| Crystal | Case | Functional | Mo-N distance in the transition state (breaking bond) [Å] | Magnitude of the transition state's imaginary frequency (rigid slab) [cm-1] | Net Bader charge on the adsorbate in the transition state [e] | Zero-point correction to the forward barrier [eV] |
|---|---|---|---|---|---|---|
| reaction Mo((CH3)3CN)(NH3)* → Mo((CH3)3CN)* + NH3* on Mo/N-terminated β-Mo2N(001) | - | rev-vdW-DF2 | 2.67 | 175 | -0.26 | -0.06 |
| reaction Mo((CH3)3CN)2(N(CH3)2)2* → Mo((CH3)3CN)2(N(CH3)2)* + N(CH3)2* on Mo(110) precovered with 4.6 O per nm² | lateral cell area: 1.75 nm² | rev-vdW-DF2 | 2.83 | 205 | -1.48 | -0.05 |